When an In atom (bonded to 6 O; 3.05 Å from the defect) at interstitial H (charge +1; as a hydroxyl; nearest metals Zn at 2.4 Å, In at 2.5 Å, In at 2.8 Å, In at 3.0 Å and In at 3.1 Å) in amorphous In-Ga-Zn-O (In:Ga:Zn = 5:1:3) is calculated with LAK on r²SCAN geometries (remark: such values missed their lab check, which had only other elements; a learned potential made the glass), the ¹¹⁵In nuclear quadrupole coupling constant (C_Q) is -127 MHz.
When an O atom (in C5H11O2; bonded to H and C) of reacted tBuCOOH (turned into C5H11O2 (with H from the slab, on Si)) on (100)-oriented Si$_{0.5}$Ge$_{0.5}$ in the 2×1 dimer reconstruction with one chemisorbed H at every dimer atom (surface concentration Γ = 0.82 nm⁻²) is calculated with r²SCAN+rVV10 (remark: one random arrangement of the alloy; other products may be lower), the d_O-H is 0.97 Å, the d_O-C is 1.40 Å and the height h above the top non-H atom of the adsorbate-free slab is 2.4 Å.
We ran LC-ωPBE-D3(BJ)/SMD//B3LYP-D4 on Si–O bond cleavage in Si(NH$_{2}$)$_{2}$(OH)-OSiH$_{3}$ (silicon oxynitride cluster model) via acid hydrolysis with H$_{3}$O⁺ in water (associative attack at 1 molar etchant, with 3 more water molecules included explicitly) (remark: this method missed its lab check; probably overstates the barrier, as another protonated group would leave first) and found that its maximum Gibbs energy rise from the reactants or any minimum to a later transition state at 25 °C is 57.8 kJ mol⁻¹ and its log10 of the Eyring rate constant per bond (s⁻¹) at 25 °C and 1 M etchant is 2.7.
We ran r²SCAN ΔSCF on the v$_{\mathrm{O}}$-C$_{\mathrm{O}}$ complex in baddeleyite (zirconium oxide) (charge -2, on the O site with 4 Zr at 2.15 to 2.27 Å, atom: Zr with 5 O at 2.09 to 2.26 Å and 1 C at 2.14 Å, 2.1 Å from the defect) (remark: such values missed their lab check, which had only other elements) and found that its Zr 3d BE shift vs. pristine crystal is -2.12 eV, its Zr 3d BE shift due to initial-state effects, relative to the perfect lattice is -1.38 eV and its final-state term of the Zr 3d CLS (referenced to the defect-free bulk) is -0.74 eV.